Calculated properties

HfZrSeTe3 (space group Cm), sheet, 2 layers
functional: SCAN+rVV10
work function: 4.94 eV

InBa<sub>4</sub>O(001) (space group I4<sub>1</sub>/a), thickness t = 4.5 Å
functional: PBEsol
work function: 2.23 eV

RhScAs(001) (space group Pnma), thickness t = 11.2 Å
functional: SG4
work function: 3.34 eV

Zr<sub>2</sub>HfC<sub>3</sub>(001) (space group I4/mmm), thickness t = 13.9 Å
functional: PBEsol
work function: 4.06 eV

FeMnAs(110) (space group F-43m), thickness t = 5.7 Å
functional: PBEsol
remark: doubtful
work function: 4.52 eV

AgCa<sub>2</sub>, slab model of the (10-10) surface, t ≈ 7 Å, outermost Ca atoms replaced with Mg
functional: r2SCAN
work function: 3.12 eV

In<sub>2</sub>RhLa(001) (space group Cmcm), thickness t = 4.0 Å
functional: r2SCAN
work function: 3.75 eV

Ag2NiGaF8 (space group Cmmm), (010) surface, 7.4 Å film
functional: r²SCAN+rVV10
work function: 7.46 eV

PdTa<sub>3</sub>(100) (space group Cmmm), thickness t = 8.6 Å
functional: PBEsol
work function: 4.09 eV

Fe<sub>4</sub>ScSi<sub>2</sub>(001) (space group P4<sub>2</sub>/mnm), thickness t = 9.3 Å
functional: mTASK
remark: doubtful
work function: 4.01 eV

ZnPd<sub>2</sub>Ta(110) (space group P4/mmm), thickness t = 8.0 Å
functional: LDA
work function: 4.82 eV

CrMo<sub>4</sub>V<sub>8</sub>(001) (space group C2/m), thickness t = 9.1 Å
functional: r²SCAN+rVV10
work function: 3.94 eV

PbS2, (010) film, about 10 Å thick, with Mn for the outermost Pb
functional: rMS-RPBEl
work function: 4.63 eV

Au<sub>3</sub>Lu(100) (space group Pmmn), thickness t = 9.8 Å
functional: r2SCAN
work function: 4.27 eV

Al<sub>2</sub>Pt<sub>4</sub>LaMg(11-20) (space group R-3m), thickness t = 10.7 Å
functional: r2SCAN
work function: 4.14 eV

NiCoLaAs<sub>2</sub>(100) (space group I-4m2), thickness t = 4.1 Å
functional: PBEsol
work function: 4.50 eV

Sn<sub>3</sub>Pt<sub>2</sub>(10-11) (space group R-3c), thickness t = 11.1 Å
functional: HSE06
work function: 4.38 eV

Ni<sub>2</sub>YGe(10-10) (space group P6<sub>3</sub>/mmc), thickness t = 10.5 Å
functional: HSEsol
work function: 3.47 eV

CuZn2Al (space group I4/mmm), (100) surface, 7.5 Å film
functional: rev-vdW-DF2
work function: 4.62 eV

Sn<sub>2</sub>Au<sub>3</sub>Sb, slab model of the (110) surface, ca. 13 Å thick, in the ordered crystal's own setting
functional: HSE06
work function: 4.42 eV

Ga<sub>4</sub>YMg<sub>2</sub>(100) (space group C2/c), thickness t = 8.1 Å
functional: LDA
work function: 4.07 eV

FeHfB<sub>4</sub>(110) (space group Cmmm), thickness t = 11.1 Å
functional: r2SCAN
work function: 5.39 eV

FeSc<sub>2</sub>Mg(110) (space group P4/mmm), thickness t = 8.8 Å
functional: MS1
work function: 3.59 eV

AlNiSc(10-10) (space group P-62m), thickness t = 5.9 Å
functional: r2SCAN
work function: 3.29 eV

Mg2In7 (space group P-31m), (10-11) surface, 8.4 Å film
functional: LDA
work function: 3.96 eV

Ni<sub>3</sub>Sb(100) (space group I4/mmm), thickness t = 7.3 Å
functional: LDA
work function: 4.77 eV

SnZnCa, slab model of the (001) surface, ca. 8 Å thick, in the ordered crystal's own setting
functional: HISS+SOC
remark: doubtful: this k-mesh is coarse for a metal
work function: 2.62 eV

NbW4Mo5 (space group P4/mmm), (110) surface, 8.9 Å film
functional: r2SCAN
work function: 4.69 eV

GaLa<sub>2</sub>Te(11-20) (space group R-3m), thickness t = 10.8 Å
functional: HSE06
work function: 2.62 eV

Au<sub>4</sub>Ca<sub>3</sub>Ge<sub>2</sub>(001) (space group C2/m), thickness t = 15.9 Å
functional: HSE06
work function: 3.65 eV

Ti4IrRh (space group P4/mmm), (101) surface, 8.7 Å film
functional: LDA
work function: 3.56 eV

GaNi<sub>2</sub>Ca<sub>2</sub>C(100) (space group Immm), thickness t = 6.0 Å
functional: HSE06
work function: 3.72 eV